We ran r2SCAN meta-GGA on Y7Ir2Te2 (Imm2) (+1.5% biaxial strain in the (010) plane) and found that its volume per atom is 27.5 Å^3/atom.

When Ca2TaO4 (I4/mmm) is calculated with MACE-MPA-0 (machine-learned potential), the volume per atom is 13.8 Å^3/atom.

When Y2Sc2BiS3 (Cmmm) is calculated with r2SCAN meta-GGA, the electronic DOS in a window of about ±0.2 eV centered on the Fermi energy is 0.421 states/eV per atom.

We ran HSE06 hybrid DFT on Au8In2Bi (P-1) and found that its electronic DOS in a window of about ±0.4 eV centered on the Fermi energy is 0.250 states/eV per atom.

When CoNiCu3 (Cm) (+1.8% shear strain between [001] and [010]) is calculated with r2SCAN meta-GGA, the electronic DOS in a window of about ±0.4 eV centered on the Fermi energy is 0.567 states/eV per atom, the near-E_F spin polarization is -49.18 % and the largest atomic spin magnetic moment is 1.966 Bohr magnetons.

We ran rev-vdW-DF2 on ordered Hf0.75Ti0.25Se1.25Te0.75 (P3m1) (+1.6% uniaxial strain along [1-100]) and found that its electronic DOS in a window of about ±0.4 eV centered on the Fermi energy is 0.320 states/eV per atom, its ΔE vs. the undeformed cell is 1.896 meV atom⁻¹ and its axial stress under uniaxial loading (tensile positive) is 1.509 GPa.

We ran SevenNet-l3i5 (machine-learned potential) on CaRhO (P4_2/mmc) and found that its Voigt–Reuss–Hill shear modulus is 26.36 GPa, its Hill-averaged Young's modulus is 69.94 GPa, its elastic stiffness coefficient c11 is 182.5 GPa, its elastic stiffness coefficient c12 is 63.90 GPa, its elastic stiffness coefficient c13 is 20.50 GPa and its elastic stiffness coefficient c33 is 87.38 GPa.

When Co3NiAl2 (Cm) (+1.6% biaxial strain in the (100) plane) is calculated with DFT (PBEsol), the magnetization M is 0.41 μB/atom.

When Hf2Al2C3 (C2/m) is calculated with DFT (PBEsol), the electronic DOS in a window of about ±0.2 eV centered on the Fermi energy is 0.289 states/eV per atom.

We ran DFT (PBEsol) on Zr4TaN4 (I4/m) (+3% biaxial strain in the (001) plane, other dimensions held) and found that its electronic DOS in a window of about ±0.2 eV centered on the Fermi energy is 0.370 states/eV per atom, its ΔE vs. the undeformed cell is 41.50 meV atom⁻¹ and its average in-plane normal stress (+ tensile, − compressive) is 16.26 GPa.

When Cr3AgSe8 (C2/m) is calculated with DFT (PBEsol), the electronic DOS in a window of about ±0.4 eV centered on the Fermi energy is 0.420 states/eV per atom and the near-E_F spin polarization is 36.95 %.

We ran DFT (PBEsol) on SrNi3O4 (P4/mmm) (remark: doubtful) and found that its ΔH_f is -1.27 eV/atom.

We ran SevenNet-0 (machine-learned potential) on PrMnSi (P4/nmm) (remark: doubtful: it relaxed to a cell whose proportions differ from the given one's by over 8%) and found that its volume per atom is 20.5 Å^3/atom.

When dilithium metasilicate (Cmc2_1) (+1.2% uniaxial strain along [010]) is calculated with DFT (PBEsol), the maximum first-shell bond length around oxygen is 1.695 Å and the average transverse strain is -0.287 %.

We ran SevenNet-0 (machine-learned potential) on Ti4InSn (P-6m2) and found that its lowest q = 0 optical phonon frequency ν_opt (minus sign if imaginary) is 24.95 cm^-1.

We ran HSE06 hybrid DFT on Ba4Zr3O10 (I4/mmm) and found that its calculated electronic band gap is 4.69 eV.